DFT results

formula  symmetry  system  theory  energy difference E − ENM per 8-atom cell [eV]
Al  Fm-3m  free-standing [110] nanowire (d = 0.76 nm), 8 atoms/cell, competing magnetic order, max. local moment 0.03 μB, net 0.13 μB/cell  DFT (r2SCAN)  -0.007